{"compound": "WC", "space_group": "P6̄m2, No. 187", "system": "V_C–Ar complex, Ar surrounded by 6 W and 8 C, including the cost of creating the vacancy, relative to gas-phase Ar and pure elemental C", "method": "RPBE on rescaled r²SCAN geometries", "remark": "not checked against measurements", "solution energy (without zero-point energy) [eV]": 11.69, "solution energy (with zero-point energy from r2SCAN) [eV]": 11.75}
{"compound": "tetragonal TiSrO₃", "system": "Pt_Ti, charge +1, spin 1/2, about C1 symmetry, nucleus: Sr with 12 O at 2.64 to 2.86 Å, 3.38 Å from the atom with the most spin", "method": "hybrid DFT (HSE06)", "remark": "some of the distortion may be the host's own; the isotropic part lacks core polarization", "principal ⁸⁷Sr hyperfine value (smallest in size) [MHz]": -0.44, "principal ⁸⁷Sr hyperfine value (middle in size) [MHz]": -0.53, "principal ⁸⁷Sr hyperfine value (largest in size) [MHz]": -1.61}
{"compound": "reaction Cu(hfac)(cod)* → Cu(cyclo[CCH2CH2CHCHCH2CH2CH])(hfac)* + H* on Al-terminated θ-CuAl2(001) precovered with 21.9 Cu per nm²", "system": "1.83 nm² cell, cod: 1,5-cyclooctadiene, hfac: hexafluoroacetylacetonate", "method": "harmonic transition-state theory on RPBE//rev-vdW-DF2", "remark": "the surface itself rearranges; the layer rearranges into a lower form than its reference; an adsorbed state may be short-lived; it may split as it lands; counts from the reactant's rearranged layer; the layer is metastable; may be too fast, as any rise to the separated fragments isn't counted; the reactant is unbound in this method, so this means little", "log10 of the forward rate constant in s⁻¹ (200 °C)": 3.2, "log10 of the forward rate constant in s⁻¹ (300 °C)": 4.8, "log10 of the forward rate constant in s⁻¹ (400 °C)": 6.0}
{"compound": "reaction NH₃* + F* → NH₂* + HF* on Ir(211) precovered with 12.8 F per nm²", "system": "supercell area of 1.09 nm²", "method": "optB88-vdW//rev-vdW-DF2", "remark": "the same calculation in rev-vdW-DF2 missed its lab check on clean surfaces' barriers; the layer rearranges into a higher form than its reference, and a lower one may exist", "activation barrier from the separately adsorbed reactants [eV]": 1.30}
{"compound": "Nb segregated at the Σ3 (112)[11̄0] symmetric tilt grain boundary in fcc Rh", "system": "area per solute atom of 0.71 nm²", "method": "DFT (r2SCAN)", "remark": "not checked against measurements", "free-surface segregation energy from a substitutional site in bulk Rh (negative if bound) (solute left where the cleavage finds it) [eV]": 0.14}
{"compound": "B3 AlAs", "system": "Vac_As, net spin moment: 0 μB for charge +3, 1 μB for charge +2", "method": "DD-r²SCAN + one-dimensional multiphonon theory with HSE06 coupling", "remark": "one charge is never the lowest (negative U); other routes probably dominate; such values missed their lab check badly, and real capture can be far faster", "direct multiphonon capture cross-section at 300 K (hole capture at charge +2) [cm²]": 8.3e-22}
{"compound": "HfZrO4", "space_group": "Pc", "system": "La on Hf's site next to interstitial H, polar orthorhombic phase, Hf and Zr in alternate (001) planes, charge +1, spin 1/2, about C1 symmetry, nucleus: Zr with 7 O at 2.01 to 2.35 Å, 2.11 Å from the atom with the most spin", "method": "r²SCAN on HSE06 geometries", "remark": "a lower, rearranged state exists; the isotropic part is numerically unsure by about 3 MHz; the isotropic part lacks core polarization; in a test radical the isotropic part was over 25% off the all-electron value", "isotropic ⁹¹Zr hyperfine coupling a [MHz]": 11.7}
{"compound": "Hf interstitial in a-Si₃N₄", "system": "total charge +1, E_F halfway between the band edges, sample mean over cells with the metal at each cell's lowest-energy site", "method": "PBEsol on r²SCAN geometries", "remark": "not checked against measurements; a learned potential made the glass; the guest binds to a flaw of the glass in some cells; charge or spin leaves the guest in some cells; this method may prefer other sites", "solution energy (against bulk Hf) [eV]": 0.14, "solution energy (against a free Hf atom) [eV]": -6.92}
{"compound": "aqueous cleavage of the Si-N bond of Si(OSiH3)(NH2)2-NHSiH3 (a cluster model of silicon oxynitride) by HO2⁻ (keeping its O-O bond)", "system": "3 additional explicit water molecules, 1 M etchant, associative mechanism", "method": "r²SCAN-D4/SMD//B3LYP-D4", "remark": "this method missed its lab check", "Gibbs energy of the reactant complex relative to the separated reactants (25 °C) [kJ/mol]": 6.7, "Gibbs energy of the first transition state relative to the separated reactants (Si-O forms, 25 °C) [kJ/mol]": 31.6, "Gibbs energy of the first intermediate relative to the separated reactants (adduct, 25 °C) [kJ/mol]": 5.5, "Gibbs energy of the second intermediate relative to the separated reactants (adduct, 25 °C) [kJ/mol]": 32.1, "Gibbs energy of the third transition state relative to the separated reactants (Si-N breaks, 25 °C) [kJ/mol]": 37.4, "Gibbs energy of the product complex relative to the separated reactants (25 °C) [kJ/mol]": -12.0}
{"compound": "a-GaF₃", "system": "ligand transfer F* + SiCl4 → Cl* + SiFCl3, which hands Cl to a top Ga atom (originally bonded to 5 F), 1.39 nm² supercell", "method": "r²SCAN+rVV10", "remark": "one site of one small amorphous model", "Cl-Ga distance at the transition state (a bond that the reaction forms) [Å]": 2.36, "Si-F distance at the transition state (a bond that the reaction forms) [Å]": 2.13, "Si-Cl distance at the transition state (a bond that the reaction breaks) [Å]": 2.18, "F-Ga distance at the transition state (a bond that the reaction breaks) [Å]": 1.82, "lower bound on the transition state's imaginary frequency [cm-1]": 72}
{"compound": "uncovered (100) face of copper", "system": "C atom (in C6H5CoO; bonded to H, 2 C and Co; one of 5 alike) of the adsorbed product of the step CoCp(CO)2 → Co(C5H5)(CO)* + CO*, adsorbed at an areal density of 0.99/nm²", "method": "r²SCAN on r²SCAN+rVV10 geometries", "remark": "the product may have lower forms", "Bader charge of C (ground state) [e]": -0.17, "Bader charge of C (with the core hole, counting its charge) [e]": -1.24, "adsorbate's gain of Bader electrons with the core hole (which overstates the charge transfer)": 0.79, "range of the initial-state C 1s shifts over the like atoms (highest less lowest) [eV]": 0.19}
{"compound": "α-cristobalite SiO₂(101) slab with 4.9 single Si–OH groups per square nanometer of surface", "system": "reaction Sn-O-H* + ZnEt2 → Sn-O-ZnEt* + C2H6 (next cycle's ligand exchange; following O-H* + SnCl4 → O-SnCl3* + HCl and then O-SnCl3* + H2O → O-SnCl2(OH)* + HCl and then O-SnCl2(OH)* + H2O → O-SnCl(OH)2* + HCl and then O-SnCl(OH)2* + H2O → O-Sn(OH)3* + HCl; the grafted Sn is bonded to one O and one OH of the surface), cell area 1.63 nm²", "method": "transition-state theory on HSE06-D3(BJ)//r²SCAN+rVV10", "remark": "r2SCAN+rVV10 missed its lab check on barriers; the starting surface has a lower form", "log10 of the rate of crossing the barrier in s⁻¹ (from the gas at 1 Torr, per free site, 100 °C)": 1.9, "log10 of the rate of crossing the barrier in s⁻¹ (from the gas at 1 Torr, per free site, 200 °C)": 1.7, "log10 of the rate of crossing the barrier in s⁻¹ (from the gas at 1 Torr, per free site, 300 °C)": 1.6, "log10 of the rate of crossing the barrier in s⁻¹ (from the gas at 1 Torr, per free site, 400 °C)": 1.5, "log10 of the rate constant of crossing the barrier in s⁻¹ (from the adsorbed state, 100 °C)": 3.6, "log10 of the rate constant of crossing the barrier in s⁻¹ (from the adsorbed state, 200 °C)": 5.6}
{"compound": "GaN", "space_group": "P6₃mc, No. 186", "system": "substitutional Mn on the Ga site at a perfect basal ⟨a⟩ screw dislocation, Burgers vector 1/3⟨11-20⟩, line along ⟨11-20⟩, core structure: shuffle set, in the middle of a six-membered ring, one defect per 12.7 Å of line", "method": "HSE06 on r²SCAN geometries", "remark": "not checked against measurements", "most stable charge state (at the core, Fermi level at mid-gap) [e]": 0.00, "most stable charge state (in the bulk, Fermi level at mid-gap) [e]": 0.00, "transition level above the bulk valence band (+1/0, at the core) [eV]": 0.66, "transition level above the bulk valence band (0/-1, at the core) [eV]": 2.02, "transition level above the bulk valence band (+2/+1, in the bulk) [eV]": 0.45, "transition level above the bulk valence band (+1/0, in the bulk) [eV]": 0.86}
{"compound": "gaseous AlCl3(thf)", "system": "name: trichloro(tetrahydrofuran)aluminium", "method": "G0W0@ωB97X-D3(BJ)//ωB97X-D3(BJ)", "remark": "not checked against measurements", "binding energy of occupied level 14 (counted from the highest, with levels of like energy grouped) [eV]": 16.6, "binding energy of occupied level 15 (counted from the highest, with levels of like energy grouped) [eV]": 18.5, "binding energy of occupied level 16 (counted from the highest, with levels of like energy grouped) [eV]": 19.0, "binding energy of occupied level 17 (counted from the highest, with levels of like energy grouped) [eV]": 21.2, "binding energy of occupied level 18 (counted from the highest, with levels of like energy grouped) [eV]": 21.4, "binding energy of occupied level 19 (counted from the highest, with levels of like energy grouped) [eV]": 24.3}
{"compound": "InAlP₂:C (P-4m2, 12.5% of In sites, [C] = 1.4×10²¹ cm⁻³)", "system": "ordered alloy, charge-neutral dopants repeated periodically, cell at the pristine-host r2SCAN lattice, dopant site symmetry m (Cs), spin-orbit omitted", "method": "LAK on r²SCAN geometries", "remark": "not checked against measurements; another form is close in energy, and other methods may prefer it", "shift of the valence band edge on doping (aligned at the host's cores) [eV]": 0.140, "spectral weight kept by the valence band edge [%]": 61, "share of the valence band edge on C [%]": 4.7, "spin splitting of the valence band edge (minority minus majority) [eV]": -0.015, "shift of the conduction band edge on doping (aligned at the host's cores) [eV]": 0.061, "spectral weight kept by the conduction band edge [%]": 56}
{"compound": "In₂O₃ (amorphous)", "system": "one He atom", "method": "transition-state theory on r²SCAN+rVV10", "remark": "not checked against measurements; a learned potential made the glass; uncertain by an order of magnitude or more; a real film may be far more permeable; in some cells a lower path may be missing", "log10 of the permeability in mol/(m s Pa) (dilute gas, 25 °C, median over 5 cells)": -44.9, "log10 of the permeability in mol/(m s Pa) (dilute gas, 200 °C, median over 5 cells)": -33.3, "log10 of the permeability in mol/(m s Pa) (dilute gas, 400 °C, median over 5 cells)": -27.5}
{"compound": "non-crystalline In–Ga–Zn oxide with [In]:[Ga]:[Zn] = 5:1:6", "system": "O atom (bonded to 2 In, 1 Ga and 1 Zn; 2.31 Å from the defect) at interstitial H (charge -1; as a hydroxyl; nearest metals Zn at 2.4 Å, Zn at 2.4 Å, In at 2.6 Å, In at 2.7 Å and Ga at 3.1 Å)", "method": "HSE06 on r²SCAN geometries", "remark": "such values missed their lab check; a learned potential made the glass; it may ionize in a larger cell; metals trap two of the electrons, and in HSE06 such forms are almost never as stable as charge +1", "quadrupole coupling C_Q of ¹⁷O [MHz]": -2.45}
{"compound": "ZnGaInO₄", "space_group": "P2/m, No. 10", "system": "Fᵢ-Si_Ga, ordered cations, spin moment of 1 μB in the +1 charge state and 0 μB in the 0 charge state, with the 0 state in a metastable geometry", "method": "HISS", "remark": "the same atoms are lower as another defect", "mass-weighted displacement ΔQ between the charge states (+1/0) [amu^½ Å]": 7.77, "largest displacement of an atom between the charge states (+1/0) [Å]": 0.75}
{"compound": "pristine Ta-terminated θ-TaN (0001) surface", "system": "ordered monolayer of the amine C12H27N (R-NH2 → RNH2*, R = dodecyl), molecules packed at 4.48 per nm², 1 to a cell", "method": "BEEF-vdW on rev-vdW-DF2 geometries", "remark": "not checked against measurements; the uncoated surface has a lower, rebuilt form", "reaction energy per molecule (from the uncoated surface and the gas, negative if favourable) [eV]": -1.57}
{"compound": "interstitial H in amorphous In-W-Zn-O with an In:W:Zn atomic ratio of 3:1:2", "system": "mean value over samples", "method": "HSE06 (relaxed in HSE06) + transition-state theory with r²SCAN prefactors", "remark": "a learned potential made the glass; the activation energy is too high, to judge by measurements on In-Ga-Zn oxides", "activation energy of the defect's diffusivity (charge +1, 100 to 400 °C) [eV]": 1.17}
{"compound": "amorphous Ga-Zn oxide (Ga:Zn = 1:2)", "system": "O atom (bonded to 1 Ga and 3 Zn at 1.84 to 2.14 Å), defect-free, quenched sample 6", "method": "r²SCAN with semicore states", "remark": "such values missed their lab check; a learned potential made the glass", "quadrupole coupling C_Q of ¹⁷O [MHz]": 2.46}
{"compound": "hexagonal La₂O₃", "space_group": "P3̄m1, No. 164", "system": "Sn_La, charge -2, spin 1/2, about C1 symmetry, nucleus: Sn with 3 O at 2.27 to 2.31 Å, part of the defect and with the most spin", "method": "hybrid DFT (HSE06)", "remark": "this charge is never the stable one; the isotropic part lacks core polarization", "principal ¹¹⁹Sn hyperfine value (smallest in size) [MHz]": 49.8, "principal ¹¹⁹Sn hyperfine value (middle in size) [MHz]": 1264, "principal ¹¹⁹Sn hyperfine value (largest in size) [MHz]": 1278}
{"compound": "3C-SiC", "space_group": "F4̄3m, No. 216", "system": "W_Si, 3C polytype, charge +1, spin 1/2, about D2d symmetry, nucleus: Si with 4 C at 1.87 to 1.90 Å, 3.13 Å from the atom with the most spin, mean of 8 alike", "method": "hybrid DFT (HSE06)", "remark": "the isotropic part lacks core polarization", "principal ²⁹Si hyperfine value (smallest in size) [MHz]": -41.8, "principal ²⁹Si hyperfine value (middle in size) [MHz]": -42.1, "principal ²⁹Si hyperfine value (largest in size) [MHz]": -50.9}
{"compound": "single copper adatom on Al(111) whose surface layer is a quarter In", "method": "RPBE", "remark": "not checked against measurements; the adatom is metastable, as it's lower once it enters or rearranges the surface; the added element's arrangement is assumed", "barrier for exchange with a surface atom [eV]": 0.337}
{"compound": "interstitial C near the interface between nitrided SiO₂ and the (112̄0) face of 4H-SiC", "system": "0.9 Å deep into amorphous SiO₂ (interface 2), Q = +2 bonded to 1 N, Q = -2 bonded to 1 H + 1 O + 2 Si", "method": "TASK", "remark": "one site in one model; the defect moves or rebonds away from this site; the same calculation in HSE06 missed its lab check", "effective correlation energy U (charge 0) [eV]": 2.37}
{"compound": "GaAlAs₂ (P-4m2) doped with carbon to 6.8×10²⁰ cm⁻³ (3.12% of the arsenic sites)", "system": "ordered alloy, periodically repeated neutral dopants, lattice constants fixed at the undoped r2SCAN values, no SOC", "method": "HSE06 on r²SCAN geometries", "remark": "not checked against measurements", "band velocity relative to the undoped band's (corrected for the array's band folding, at the Fermi surface)": 0.98, "spectral weight kept by the unfolded band (at the Fermi surface) [%]": 96, "share of the band on C (at the Fermi surface) [%]": 1.5, "share of the band on the replaced atom before doping (at the Fermi surface) [%]": 2.4}
{"compound": "adsorbed CH₃OH on Mo(110) with preadsorbed Cl at 5.3 atoms/nm²", "system": "supercell area of 1.12 nm²", "method": "r²SCAN+rVV10//rev-vdW-DF2", "remark": "the same calculation in rev-vdW-DF2 missed its lab check on clean surfaces", "adsorption energy (negative if bound) [eV]": -0.78, "change in adsorption energy from the clean surface (positive if weaker) [eV]": 0.18}
{"compound": "polar orthorhombic (Pca21) ZrO₂ with Ba on 6.25% of the cation sites and W on 6.25% of the cation sites", "system": "stress-free cell, one SQS of composition Zr₂₈Ba₂W₂O₆₄, uniform +P to -P reversal, polar ↔ spacer layers", "method": "r²SCAN+rVV10", "remark": "not checked against measurements", "switching barrier [meV per formula unit]": 13.0, "energy of the reversed state relative to the start, with the dopants left in place [meV per formula unit]": -9.1, "spontaneous polarization (half the charge switched along c) [μC/cm²]": 47.9}
{"compound": "Al₃Ru₂", "space_group": "I4/mmm, No. 139", "system": "self-supporting film (orientation (101), thickness 1.26 nm), [11̄1̄] transport at 300 K, 21-atomic-layer slab with two Al-terminated surfaces, each cleaved 0.58 Å above the underlying Al layer", "method": "PBEsol on rescaled r²SCAN geometries", "remark": "not checked against measurements", "ballistic conductance per width (Fermi level shifted by -0.2 eV) [G₀/nm]": 4.97, "ballistic conductance per width (Fermi level shifted by -0.1 eV) [G₀/nm]": 5.86, "ballistic conductance per width (Fermi level shifted by +0.1 eV) [G₀/nm]": 4.92, "ballistic conductance per width (Fermi level shifted by +0.2 eV) [G₀/nm]": 4.04}
{"compound": "amorphous In-Zn oxide (In:Zn = 1:1)", "system": "Zn atom (neighbours O at 2.01, 2.03 and 2.07 Å; H at 1.73 Å; nearest metal Zn at 3.06 Å; 1.73 Å from the defect) at an O vacancy holding one H (charge -1; as H on metal; the missing O was bonded to 1 In and 2 Zn; nearest metals Zn at 1.7 Å, In at 1.9 Å, Zn at 2.0 Å, Zn at 3.1 Å and Zn at 3.4 Å)", "method": "LAK on r²SCAN geometries", "remark": "such values missed their lab check; a learned potential made the glass; it may ionize in a larger cell; metals trap two of the electrons, and in HSE06 such forms are almost never as stable as charge +1", "quadrupole coupling C_Q of ⁶⁷Zn [MHz]": 15.4, "field-gradient asymmetry η": 0.84}
{"compound": "fluorinated rutile SnO2(110), with 9.3 F per nm²", "system": "ligand transfer F* + Si(CH3)4 → CH3* + SiF(CH3)3, which hands CH3 to a top Sn atom (originally bonded to 5 O and 1 F), 1.29 nm² cell", "method": "r²SCAN+rVV10", "remark": "this method missed its lab check on barriers; a higher saddle may lie on the way; a lower path may exist; sensitive to the slab's thickness; the product has a lower form", "overall barrier (largest rise from any state to a later one, desorption included) [eV]": 1.46}
{"compound": "Ru thermal ALD on Ru(101̄5) with Ru(cymene)(chd) as precursor and H₂ as co-reactant", "system": "doses: 10 Pa for 2 s then 100 Pa for 10 s, with 5 s purges, chd: 1,3-cyclohexadiene, cymene: p-cymene", "method": "a mean-field microkinetic model on rev-vdW-DF2 (worse than guessing on published processes)", "remark": "this model missed its lab check; every site acts as a step edge in the model; the precursor already loosens a ligand as it lands; the model has no sink for the precursor's carbon, so any that stays limits growth; by-products leave only because the model's crowding weakens their binding; self-limited growth, with solid C favoured; not yet steady; growth that counts as self-limited may still rise with the dose", "net Ru growth per cycle (400 °C) [atoms/nm²]": 26}